Simulation summary

When CdHgSeTe in Pmm2, orthorhombic is calculated with r2SCAN (remark: without LO-TO splitting), the maximum zone-center phonon frequency (no LO-TO splitting) is 169 1/cm.
When BaSr2CaTe4 in P2/m is calculated with PBEsol (remark: without LO-TO splitting), the maximum zone-center phonon frequency (no LO-TO splitting) is 166 1/cm.
When V4CrMn3 in P4/mmm, tetragonal is calculated with PET-OMat-S (machine-learned potential) (remark: without LO-TO splitting), the maximum zone-center phonon frequency (no LO-TO splitting) is 363 1/cm.
When SrMgHg2In2 in P-3m1, trigonal is calculated with PET-OMat-S (machine-learned potential) (remark: without LO-TO splitting), the maximum zone-center phonon frequency (no LO-TO splitting) is 145 1/cm.